First-principles data

compound; space group; system; theory; remark; result; expt.
orthorhombic ordered Hf0.5Zr0.5Ag2; Immm, no. 71; -; MACE-MPA-0 (machine-learned potential); -; "modulus of rigidity (Hill average) 41.85 GPa; Hill Young's modulus EH 110.8 GPa; Poisson's ratio from the Hill-averaged bulk and shear moduli 0.324; longitudinal sound velocity vl (polycrystalline) 3.985 km/s; shear sound speed (polycrystalline) 2.033 km/s; ΘD (elastic) 253.4 K"; -
tetragonal MgCo2In; P4/mmm, no. 123; -; MACE-MPA-0 (machine-learned potential); -; "modulus of rigidity (Hill average) 50.07 GPa; Hill Young's modulus EH 129.4 GPa; elastic stiffness coefficient c11 194.1 GPa; elastic stiffness coefficient c12 35.06 GPa; elastic stiffness coefficient c13 90.57 GPa; elastic stiffness coefficient c33 118.3 GPa"; -
tetragonal VAu5As; P4/mmm, no. 123; -; DFT-PBEsol; not the ground state; "modulus of rigidity (Hill average) 29.47 GPa; Hill Young's modulus EH 82.27 GPa; elastic stiffness coefficient c11 160.9 GPa; elastic stiffness coefficient c12 115.0 GPa; elastic stiffness coefficient c13 119.5 GPa; elastic stiffness coefficient c33 155.5 GPa"; -
tetragonal Na2SiMoN4; I-4, no. 82; on the lattice of Na2GeMoN4; DFT-PBEsol; -; "modulus of rigidity (Hill average) 45.91 GPa; Hill Young's modulus EH 111.4 GPa; elastic stiffness coefficient c11 128.2 GPa; elastic stiffness coefficient c12 13.54 GPa; elastic stiffness coefficient c13 48.52 GPa"; -
rhombohedral B2AsSb; R3m, no. 160; -; PET-OMAD-S (machine-learned potential); -; "modulus of rigidity (Hill average) 83.15 GPa; Hill Young's modulus EH 200.6 GPa; elastic stiffness coefficient c11 231.7 GPa; elastic stiffness coefficient c12 58.40 GPa; elastic stiffness coefficient c13 44.82 GPa; elastic stiffness coefficient c33 264.4 GPa"; -
Ga4NPAs2; P-4m2; -; PET-MAD-S 1.6 (machine-learned potential); -; "modulus of rigidity (Hill average) 53.34 GPa; Hill Young's modulus EH 132.9 GPa; elastic stiffness coefficient c11 167.5 GPa; elastic stiffness coefficient c12 35.23 GPa; elastic stiffness coefficient c13 61.08 GPa; elastic stiffness coefficient c33 135.0 GPa"; -
trigonal Pt2Ni3Si4; P3m1, no. 156; -; PET-OMat-S (machine-learned potential); -; "modulus of rigidity (Hill average) 19.72 GPa; Hill Young's modulus EH 56.64 GPa; elastic stiffness coefficient c11 168.7 GPa; elastic stiffness coefficient c12 142.2 GPa; elastic stiffness coefficient c13 131.8 GPa; elastic stiffness coefficient c33 184.3 GPa"; -
cubic Hf5SnN8; F-43m, no. 216; -; PET-OMAD-S (machine-learned potential); -; "modulus of rigidity (Hill average) 112.3 GPa; Hill Young's modulus EH 286.8 GPa; elastic stiffness coefficient c11 315.9 GPa; elastic stiffness coefficient c12 164.0 GPa; elastic stiffness coefficient c44 146.0 GPa; Poisson's ratio from the Hill-averaged bulk and shear moduli 0.277"; -
CoNi5; Cmmm; -; EAM (force field); -; "modulus of rigidity (Hill average) 81.68 GPa; Hill Young's modulus EH 212.8 GPa; Poisson's ratio from the Hill-averaged bulk and shear moduli 0.303; longitudinal sound velocity vl (polycrystalline) 5.691 km/s; shear sound speed (polycrystalline) 3.027 km/s; ΘD (elastic) 453.6 K"; -
trigonal Cd6Be2Se5Te3; P3m1, no. 156; -; PET-OMAD-S (machine-learned potential); -; "modulus of rigidity (Hill average) 15.49 GPa; Hill Young's modulus EH 42.06 GPa; elastic stiffness coefficient c11 63.74 GPa; elastic stiffness coefficient c12 39.28 GPa; elastic stiffness coefficient c13 36.31 GPa; elastic stiffness coefficient c33 100.7 GPa"; -
trigonal MgMn3SSe3; P3m1, no. 156; -; DFT-PBEsol; -; "modulus of rigidity (Hill average) 12.55 GPa; Hill Young's modulus EH 34.91 GPa; elastic stiffness coefficient c11 71.61 GPa; elastic stiffness coefficient c12 46.58 GPa; elastic stiffness coefficient c13 42.38 GPa; elastic stiffness coefficient c33 72.72 GPa"; -
monoclinic Pb2CdSnTe4; P2/m, no. 10; -; SevenNet-l3i5 (machine-learned potential); -; "modulus of rigidity (Hill average) 19.29 GPa; Hill Young's modulus EH 49.79 GPa; Poisson's ratio from the Hill-averaged bulk and shear moduli 0.290; longitudinal sound velocity vl (polycrystalline) 2.997 km/s; shear sound speed (polycrystalline) 1.629 km/s; ΘD (elastic) 168.7 K"; -
orthorhombic Cs3RbOBr2; Immm, no. 71; -; DFT-PBEsol; -; "modulus of rigidity (Hill average) 5.40 GPa; Hill Young's modulus EH 14.26 GPa; Poisson's ratio from the Hill-averaged bulk and shear moduli 0.321; longitudinal sound velocity vl (polycrystalline) 2.285 km/s; shear sound speed (polycrystalline) 1.173 km/s"; -
γ-copper(I) bromide; -; -; LDA+U; -; "modulus of rigidity (Hill average) 12.64 GPa; Hill Young's modulus EH 35.30 GPa; elastic stiffness coefficient c11 65.99 GPa; elastic stiffness coefficient c12 52.34 GPa; elastic stiffness coefficient c44 19.07 GPa"; C11 = 43.5 GPa, C12 = 34.9 GPa, C44 = 14.7 GPa
trigonal VMo2Si3C6; P3m1, no. 156; -; PET-OMat-S (machine-learned potential); -; "modulus of rigidity (Hill average) 72.11 GPa; Hill Young's modulus EH 193.1 GPa; elastic stiffness coefficient c11 303.5 GPa; elastic stiffness coefficient c12 125.2 GPa; elastic stiffness coefficient c13 138.1 GPa; elastic stiffness coefficient c33 410.6 GPa"; -
Pd3CuO; Pm-3m; -; PET-OMat-S (machine-learned potential); -; "modulus of rigidity (Hill average) 27.54 GPa; Hill Young's modulus EH 77.32 GPa; elastic stiffness coefficient c11 198.4 GPa; elastic stiffness coefficient c12 101.6 GPa; elastic stiffness coefficient c44 18.52 GPa; Poisson's ratio from the Hill-averaged bulk and shear moduli 0.404"; -